First-principles data

When N on O's site next to interstitial H in α-Al2O3 in R-3c is calculated with HSE06, the binding energy Eb (EF at midgap, energy cost of separating the pair) is 2.36 eV, the binding energy Eb (EF at the CBM, energy cost of separating the pair) is -0.42 eV and the binding energy Eb (neutral defects, energy cost of separating the pair) is 5.48 eV.
When a dilute Ba solute in CoNi3Si8 in Pm-3m is calculated with r²SCAN (remark: it replaces Si; with a chemical potential of -0.21 eV for the replaced atom), the solution enthalpy referenced to the pure solute element is 6.25 eV.
We ran r2SCAN+rVV10 on the In2Se5 (010) surface in Cc (Se-terminated, with Se and Se beneath) and found that its shift of the outer Se atoms toward the vacuum, relative to the slab midplane is -1.52 Å.
When the W3Si4 (101) surface in I4/mmm (Si-terminated, with W, Si, W, Si and W beneath) is calculated with r²SCAN, the workfunction is 4.61 eV.
We ran r2SCAN with HSE06 band edges on a Si atom occupying a B lattice site in heidornite (Na2Ca3B5O18S2H2Cl) (site 8f at 0.17 0.01 0.82, in the growth that favours it most) and found that its formation energy at the VBM for charge state +1 is -2.18 eV, its formation energy at the VBM for charge state 0 is 3.88 eV and its formation energy at the VBM for charge state -1 is 9.05 eV.
We ran r2SCAN+rVV10 on the BiPdYb (111) surface in F-43m (Yb-terminated, with Pd beneath) and found that its workfunction is 2.65 eV.
We ran r2SCAN+rVV10 on the ordered BaTe0.5Se0.5 (10-14) surface in R-3m (Ba2TeSe-terminated, with Ba2TeSe beneath) and found that its average surface stress (fxx + fyy)/2 (positive in tension) is 0.6 N/m.
We ran r²SCAN on dilute-limit Si incorporation in Ti2ScN3 in Immm (remark: it replaces Sc; with a chemical potential of -3.35 eV for the replaced atom) and found that its solution enthalpy referenced to the pure solute element is 1.13 eV.
We ran r2SCAN+rVV10 on C16H8Cl2N6NiO4 in P-1 and found that its geometric thickness of one layer (without vdW radii) is 5.83 Å, its centre-to-centre layer separation in the crystal is 6.15 Å and its closest interlayer contact distance is 2.25 Å.
We ran r2SCAN with HSE06 band edges on Pr on Mg's site in MgBeSn2P4 in I-4 (in the growth that favours it most) and found that its formation energy with the Fermi level at midgap is 2.29 eV.
When Si on Ga's site in CuGaTeS in Cc is calculated with r2SCAN with HSE06 band edges, the no. of unpaired electrons for defect charge +1 is 0.00, the no. of unpaired electrons for defect charge 0 is 1 and the no. of unpaired electrons for defect charge -1 is 0.00.
When a Mg atom occupying an Al lattice site in anorthite (Al2CaSi2O8) in P-1 (site 2i at 0.02 0.78 0.56) is calculated with HSE06 (remark: further charges may be stable), the transition level ε(0/1-) measured from the VBM is 1.04 eV and the transition level ε(0/1-) measured down from the CBM is 5.69 eV.
When the Hf5Si4 (100) surface in P41212 (Si-terminated, with a half-occupied layer of Hf and Hf2Si beneath) is calculated with r²SCAN, the E_surf is 2.10 J/m^2.
We ran r2SCAN+rVV10 on the (010) surface of Ba3ScBi3 in P21/c (ending in Bi over Ba, half a plane of Ba, half a plane of Ba and ScBi2, from the bulk band edges) and found that its ionization potential (IP) is 3.51 eV.
When Mg on In's site in InAlN2 in I-42d is calculated with DD-RSH-CAM (remark: further charges may be stable), the transition level ε(0/1-) measured from the VBM is 0.90 eV and the transition level ε(0/1-) measured down from the CBM is 2.00 eV.
When N vacancy in orthorhombic ZnGeN2 in Pna21 (site 4a at 0.1 0.14 0.39) is calculated with r2SCAN with HSE06 band edges (remark: further charges may be stable), the transition level ε(3+/1+) measured from the VBM is 0.20 eV, the transition level ε(3+/1+) measured down from the CBM is 3.05 eV, the transition level ε(1+/0) measured from the VBM is 2.63 eV, the transition level ε(1+/0) measured down from the CBM is 0.62 eV, the transition level ε(0/1-) measured from the VBM is 3.07 eV and the transition level ε(0/1-) measured down from the CBM is 0.18 eV.